DFT results

Within r2SCAN, the (311) facet of Fe3Pd intermetallic (#225) is found to have a work function of 4.06 eV.
Within r2SCAN, the (321) facet of hafnium zirconium germanide HfZr4Ge3 (#140) is found to have a work function of 3.69 eV.
The (111) facet of Pd3Pb3Bi4 intermetallic (#63) was studied in r2SCAN, where its work function equals 4.03 eV.
The (101) facet of tau-manganese aluminum (#123) was studied in r2SCAN, where its work function equals 4.65 eV.
Within r2SCAN, the (211) facet of CuAl intermetallic (#221) is found to have a work function of 4.56 eV.
The (0001) surface of ScGe6Te2 (R-3m) was studied in r2SCAN, where its work function equals 5.51 eV.
Within r2SCAN, the (311) facet of Ni2HfGa intermetallic (#225) (no spin) is found to have a work function of 4.29 eV.
The (105) facet of strontium palladium arsenide SrPd2As2 (#139) was studied in PBEsol, where its work function equals 3.36 eV.
Within r2SCAN+rVV10, the (30-2) facet of Ti5Fe2Ru8Sn2Si3 (#12) (no spin) is found to have a work function of 4.50 eV.
The (100) facet of Ac3GeS2 (#51) was studied in r2SCAN, where its work function equals 2.44 eV.
Within PBEsol, the (110) surface of V4SiSb2 (I4/mcm) is found to have a work function of 4.80 eV.
Within r2SCAN, the (001) surface of Rb2PdPt (P21/m) is found to have a work function of 1.65 eV.
The (111) facet of Sc2WAl3 intermetallic (#63) was studied in r2SCAN, where its work function equals 3.52 eV.
The (001) surface of TaMo2Sb (P4/nmm) was studied in r2SCAN, where its work function equals 4.85 eV.
Within r2SCAN, the (001) surface of Mo2N (Cmcm) is found to have a work function of 5.53 eV. In experiments on Mo2N (phase not stated), the work function is 5.33 eV.
Within r2SCAN, the (101) facet of zirconium niobium silicide Zr4NbSi4 (#62) is found to have a work function of 3.97 eV.
The (710) surface of Zr5Pt2In4 (Pbam) was studied in r2SCAN, where its work function equals 4.25 eV.
The (01-12) facet of Zr2TaC2N (#164) was studied in r2SCAN, where its work function equals 2.85 eV.
Within r2SCAN, the (10-10) surface of Ta4CN3 (P63/mmc) is found to have a work function of 4.51 eV.
Within r2SCAN, the (110) facet of Sc3Ag2Zn2 intermetallic (#139) is found to have a work function of 4.03 eV.
Within r2SCAN, the (001) surface of ScWOs (Imma) is found to have a work function of 3.82 eV.
The (010) facet of Hf3NiPt2 intermetallic (#63) (no spin) was studied in r2SCAN, where its work function equals 4.09 eV.
Within r2SCAN, the (001) facet of hafnium nitride Hf12N13 (#87) is found to have a work function of 2.11 eV.
Within r2SCAN, the (201) facet of vanadium manganese silicide V2MnSi6 (#21) is found to have a work function of 4.43 eV.
The (11-21) surface of CaNi3B2 (P6/mmm) (no spin) was studied in PBEsol, where its work function equals 3.67 eV.
Within r2SCAN, the (101) facet of BaPdPtIn2 intermetallic (#129) is found to have a work function of 2.67 eV.
The (010) surface of Ni23Ge6Se4 (C222) (no spin) was studied in r2SCAN, where its work function equals 4.51 eV.
The (001) facet of titanium technetium silicide TiTcSi (#62) was studied in r2SCAN, where its work function equals 4.49 eV.
The (001) facet of manganese zinc boride Mn3ZnB4 (#47) was studied in PBEsol, where its work function equals 4.21 eV.
Within r2SCAN, the (30-31) facet of terbium iridium boride TbIr3B2 (#191) is found to have a work function of 4.34 eV.
Within r2SCAN, the (100) surface of Mo2MnSi2 (P4/mbm) is found to have a work function of 4.25 eV.
The (116) surface of Pt4Si (I41/amd) was studied in r2SCAN, where its work function equals 5.47 eV.